Calculated properties

Calculations on tetragonal MnZnSi in P4/nmm, no. 129 with HISS (remark: not the ground state; doubtful; without LO-TO splitting) yield a highest phonon wavenumber at q = 0 (without LO–TO splitting) of 360 cm^-1.
Calculations on cubic ZrPt3 with WC (remark: without LO-TO splitting) yield a highest phonon wavenumber at q = 0 (without LO–TO splitting) of 174 cm^-1.